Compound, Space group, Theory, Theoretical bandgap [eV]
ordered MoS₁.₅Te₀.₅, Pmc2₁, TASK, 1.00